Calculated properties

According to LDA, ordered LiBr0.25Cl0.75 [Pm-3m] has an enthalpy of mixing ΔH_mix from the Fm-3m end members LiCl and LiBr of 14.55 meV atom⁻¹.
At the LAK level, Li4Br3Cl [Pm-3m] shows an enthalpy of mixing ΔH_mix from the Fm-3m end members LiCl and LiBr of 11.14 meV atom⁻¹.